Compound & Space group & Case & Functional & Remark & Result \\
\hline
BaO24P6Zr4 & R-3 & Zr_Ba center, in the growth that favours it most & r2SCAN with HSE06 band edges & further charges may be stable & formation energy with Fermi level at valence band top (charge +2) -3.93 eV; formation energy with Fermi level at valence band top (charge +1) -0.29 eV; formation energy with Fermi level at valence band top (charge 0) 4.07 eV; formation energy with Fermi level at valence band top (charge -1) 9.88 eV \\
CdCN2 & R-3m & interstitial H & r2SCAN with HSE06 band edges & - & transition level above valence band (+1/-1) 2.03 eV; transition level below conduction band (+1/-1) 1.60 eV \\
Cu2S3SiTeZn & Cm & Mg_Cu center, in the growth that favours it most & r2SCAN with HSE06 band edges & further charges may be stable & formation energy with Fermi level at valence band top (charge +1) 0.30 eV; formation energy with Fermi level at valence band top (charge -1) 3.71 eV \\
KZn(HPO4)(H2PO4)·H2O & P-1 & (001) surface, ending in H over H2O2, from the bulk band edges & HSE & - & ionization potential 8.16 eV \\
Cu3Sn (110) surface & Pm-3m & terminated by a half layer of CuSn, with 2 Cu beneath & r²SCAN & - & tensile surface stress averaged over directions 1.8 N/m \\
BFN2Sr2 (210) surface & Pnma & N-terminated, with F beneath & r²SCAN & - & outer atoms move out from slab middle (N) -0.39 Å \\
ordered ZnSe0.25S0.75 & P-43m & V_S center, in the growth that favours it most & r2SCAN with HSE06 band edges & - & formation energy with Fermi level at valence band top (charge +2) -1.05 eV; formation energy with Fermi level at valence band top (charge +1) 0.92 eV; formation energy with Fermi level at valence band top (charge 0) 2.08 eV; formation energy with Fermi level at valence band top (charge -1) 4.61 eV; formation energy with Fermi level at valence band top (charge -2) 7.16 eV \\
lutetium orthotantalate & I4_1/a & Cl_O center, in the growth that favours it most & r2SCAN with HSE06 band edges & further charges may be stable & formation energy with Fermi level at valence band top (charge +1) -1.51 eV; formation energy with Fermi level at valence band top (charge 0) 2.87 eV \\
tetragonal MoO6Sr2Zn & - & La_Sr center & r2SCAN with HSE06 band edges & further charges may be stable & zero phonon line (hole capture at charge 0) 3.03 eV; relaxation energy (hole capture at charge 0) 0.78 eV; mean phonon energy (hole capture at charge 0) 73 meV; lower bound on the Huang Rhys factor (hole capture at charge 0) 10.6; classical barrier to nonradiative capture (hole capture at charge 0) 1.61 eV; emission peak if radiative (hole capture at charge 0) 2.24 eV \\
ordered Mg0.2Zn0.8S & P3m1 & V_S center, site 1a at 0 0 0.13 & r2SCAN with HSE06 band edges & - & zero phonon line (electron capture at charge +1) 2.10 eV; relaxation energy (electron capture at charge +1) 1.16 eV; mean phonon energy (electron capture at charge +1) 21 meV; lower bound on the Huang Rhys factor (electron capture at charge +1) 56.1; classical barrier to nonradiative capture (electron capture at charge +1) 0.19 eV; emission peak if radiative (electron capture at charge +1) 0.94 eV \\
Sc8Te3 (001) surface & C2/m & terminated by a half layer of Te, with 2 Sc beneath and, on the other side, terminated by a half layer of Te, with Sc and ScTe beneath & r²SCAN & - & mean surface energy 0.96 J/m²; mean tensile surface stress averaged over directions 0.5 N/m \\
BiLaPd & F-43m & Te_Bi center & DD-RSH-CAM & - & transition level above valence band (+1/0) 0.25 eV; transition level below conduction band (+1/0) 0.01 eV \\